DFT results

Si0.5Ge0.5(100)-(2×1), with one Cl on each dimer atom, reaction SiHCl3 → SiHCl2* + Cl* (opening one of the surface's Si-Ge bonds), 1.22 nm² cell, gas at 10 Pa / transition-state theory on ωB97M-V//r2SCAN+rVV10 (remark: r2SCAN+rVV10 missed its lab check on sticking probabilities; a lower path may exist; one random arrangement of the alloy; with estimated vibrations) / decadic logarithm of the rate coefficient in s⁻¹ for reaction out of the adsorbed state at 250 °C: -14.4
amorphous oxide with a metal composition of In:Ga:Zn = 2:1:1, In atom (with a share of the trapped electrons; neighbours O at 2.05, 2.12 and 2.16 Å; nearest metal Ga at 2.69 Å; 1.92 Å from the defect) at an O vacancy (charge 0; the missing O was bonded to 1 In, 1 Ga and 1 Zn; nearest metals Ga at 1.5 Å, In at 1.9 Å, Zn at 2.5 Å, Ga at 3.4 Å and Zn at 3.5 Å) / r2SCAN ΔSCF (remark: not checked against measurements; a learned potential made the glass) / In 3d core-level binding energy shift relative to the In average in the defect-free film: -0.28 eV
complexation equilibrium [Hg(H2O)6]²⁺ + C2H4NO2⁻ ⇌ [Hg(C2H5NO2)(OH)(H2O)]⁺ + 4 H2O in water, ligand, in any protonation state: glycinate / r2SCAN-D4/SMD//B3LYP-D4 with 12 explicit outer waters (remark: the same calculation in ωB97M-V/SMD missed its lab check; the method's mean absolute error on like measurements is 1.9 log units) / log₁₀ K_bind (25 °C): 9.4
pseudomorphic Al on bare c-TaN(100), 3-layer film / r2SCAN+rVV10 (remark: includes a change of the substrate itself; a form with a torn or sheared substrate is lower; a soft, vacancy-free slab, unlike the real crystal; the slab's layers can slide, which moves energies by 0.2 eV) / work function Φ: 4.06 eV / minimum first-layer–substrate N distance: 2.16 angstrom / QTAIM (Bader) charge per atom of the first layer: 0.82 e / absolute Hirshfeld spin moment per atom of the top layer: 0.00 μB